Calculated properties

Formula & System & Method & Result \\
\hline
[Hf(H$_{3}$SiO$_{4}$)$_{2}$(OH)$_{3}$(H$_{2}$O)]− in water & octahedral, singlet, ligand bound by 2 O, protonated at O ×6; ligand, in any protonation state: silicate & ωB97M-V/SMD//B3LYP-D4 with no outer waters & intrinsic atomic orbital charge on Hf 1.68 e; mean intrinsic atomic orbital charge per H3SiO4 ligand -0.67 e; mean intrinsic atomic orbital charge per hydroxide ligand -0.51 e; intrinsic atomic orbital charge on the water ligand 0.19 e; intrinsic atomic orbital charge on the most positive H 0.439 e \\
aqueous [Hf(C6H5O3)(OH)3(H2O)] & distorted octahedral, singlet, ligand bound by 1 carbonyl O and 1 phenolic O; ligand, in any protonation state: maltolate & ωB97M-V/SMD//B3LYP-D4 with no outer waters & intrinsic atomic orbital charge on Hf 1.71 e; intrinsic atomic orbital charge on the maltolate ligand -0.41 e; mean intrinsic atomic orbital charge per hydroxide ligand -0.49 e; intrinsic atomic orbital charge on the water ligand 0.17 e; intrinsic atomic orbital charge on the most positive H 0.437 e \\